Calculated properties

CuAgAu2Ga4O8 (C2/m) by OFR2 (remark: doubtful: it includes the strain energy of another functional's geometry) => excess enthalpy over a mechanical mixture of R-3m AgAu3Ga4O8 and R-3m Cu3AgGa4O8 1.203 meV atom⁻¹